{"compound": "ordered Si₀.₅Ge₂.₅N₄", "space_group": "Pm", "system": "neutral N vacancy (site 4 of 8), vs. pure elements, 28 atoms/cell", "method": "MACE-MPA-0+D3(BJ) (machine-learned potential)", "formation energy [eV]": 2.25}
{"compound": "TiPN₃", "space_group": "Amm2", "system": "C replacing N (next to 1 P), on 1 of 18 sublattice sites", "method": "RPBE", "remark": "doubtful: it includes the strain energy of another functional's geometry", "substitution energy [eV]": 3.36}
{"compound": "HfWN₂ (hafnium tungsten nitride)", "space_group": "P-6m2", "method": "PET-OMAD-S (machine-learned potential)", "shear modulus (Hill average) [GPa]": 187.4, "Young's modulus (Hill average) [GPa]": 463.1, "elastic constant C11 [GPa]": 559.4, "elastic constant C12 [GPa]": 134.0, "elastic constant C13 [GPa]": 165.0, "elastic constant C33 [GPa]": 580.1}
{"compound": "BaTlSiH", "space_group": "P3m1", "system": "(11-20) surface, 9.0 Å film", "method": "HSE06@PBE", "calculated smallest direct gap [eV]": 1.054}